Computed values

At the DFT (PBE) level, orthorhombic Ag₁₀BaLa (space group #47) shows a density of states within about 0.4 eV of the Fermi level of 0.465 states/eV per atom.
At the GFN1-xTB (tight binding) level, orthorhombic Mo₂Se₈TaW (space group #25) (strained +3.38% in shear between [100] and [001]) shows a density of states within about 0.4 eV of the Fermi level of 0.304 states/eV per atom, an energy relative to the unstrained cell of 4.047 meV/atom and a shear stress of 2.009 GPa.
According to optB88-vdW, Ta2Re2SeTe7 (space group P3m1) (at 1.5 GPa) has a density of states within about 0.4 eV of the Fermi level of 0.695 states/eV per atom.
According to DFT-LDA, Ag3CuNi2Sn2 (space group Pm) (-1% biaxial strain in the (001) plane) has a density of states within about 0.4 eV of the Fermi level of 0.414 states/eV per atom.
At the PW91 level, C₂GeTi₃ MAX phase (biaxially strained by +1.6% in the (0001) plane) (remark: doubtful: the average over energy may be far from the value at the Fermi level itself, and can even change the other way) shows a density of states within about 0.4 eV of the Fermi level of 0.314 states/eV per atom.
At the r2SCAN meta-GGA level, trigonal Ge₅Si₂Sn (space group #156) (40% unlike-species pairs, P3m1 ordering) shows a density of states within about 0.4 eV of the Fermi level of 0.072 states/eV per atom and an energy relative to the P3m1 order with 20% unlike pairs of 1.780 meV/atom.
At the PW91 level, tetragonal CrO₆S (space group #139) (at p = 7.5 GPa) shows a density of states within about 0.4 eV of the Fermi level of 0.486 states/eV per atom.
At the MS2 level, tetragonal AlCMn₂Sc (space group #123) (without spin polarization) shows a density of states within about 0.4 eV of the Fermi level of 0.730 states/eV per atom.